MnGa2Al6 (P-62m)
functional: PBEsol+DMFT
maximum dynamically screened moment of a d shell in the paramagnetic state: 0.265 μ_B
maximum instantaneous local moment of a d shell: 1.845 μ_B
quasiparticle mass enhancement: 1.131